formula  case  theory  remark  O 1s XPS binding energy shift (initial-state approximation) referenced to the mean of all O sites in the defect-free film [eV]  O 1s BE shift (initial state only, same atom, defective minus pristine) [eV]
InGaZnO4 quenched into the amorphous state at 3 K ps⁻¹  O atom (bonded to 1 In and 2 Ga; 3.09 Å from the defect) at interstitial H (charge -1; as a hydroxyl; nearest metals Ga at 2.4 Å, Ga at 2.5 Å, Zn at 2.5 Å, Ga at 2.6 Å and In at 2.7 Å)  r2SCAN  not checked against measurements; a learned potential made the glass; metals trap two of the electrons, and in HSE06 such forms are almost never as stable as charge +1; includes a lasting rearrangement of the glass; without the cell's charged background, about 0.2 eV higher per unit of positive charge; with the core hole its sign may differ  -0.35  -0.10